Calculated properties

monoclinic MgCu<sub>2</sub>GeSeTe<sub>3</sub> (space group Cm) | r2SCAN (remark: without LO-TO splitting) | highest phonon wavenumber at q = 0 (without LO–TO splitting): 274 1/cm
B2 TiCo, under biaxial strain of +2% in the (110) plane | MEAM (force field) | average volume per atom: 12.8 Å3/atom
orthorhombic Ga<sub>2</sub>Al<sub>2</sub>N<sub>3</sub>P (space group Cmm2) | mTASK | theoretical direct band gap: 0.788 eV
cubic Fe<sub>3</sub>S<sub>4</sub> (space group Fd-3m) | PBEsol (remark: doubtful; without LO-TO splitting) | highest phonon wavenumber at q = 0 (without LO–TO splitting): 441 1/cm
V3C2N (space group Immm), +1.5% biaxial strain in the (001) plane, other dimensions held | GFN1-xTB (tight binding) | lowest Γ-point phonon frequency excluding acoustic modes (imaginary reported as negative): 164.5 1/cm
tetragonal Rb<sub>2</sub>NaLiSe<sub>2</sub> (space group P-4m2) | PET-MAD-S 1.6 (machine-learned potential) | heat of formation: -1.34 eV per atom
trigonal Sn<sub>3</sub>S<sub>2</sub>Se<sub>4</sub> (space group P3m1), uniaxial ε_[0001] = +1%, ε<sub>⊥</sub> = 0 | r2SCAN-L | theoretical direct band gap: 1.212 eV
cubic ScZrRhCu (space group F-43m), under biaxial strain of +0.75% in the (001) plane | HISS | electronic density of states near the Fermi level (within about 0.2 eV): 0.529 states/eV per atom | Fermi-surface average of v<sub>F</sub>: 5.373 10⁵ m/s | strain energy: 1.179 meV per atom | average in-plane stress (σ<sub>xx</sub> + σ<sub>yy</sub>)/2 (tensile > 0): 1.556 GPa